DFT results

ZrTi₂TaVN₅ [Imm2, No. 44] by AM05 (remark: doubtful: the cell and its end members may not have kept one structure) → excess enthalpy over a mechanical mixture of Immm ZrTi₂V₂N₅ and Immm ZrTi₂Ta₂N₅ -5.796 meV/atom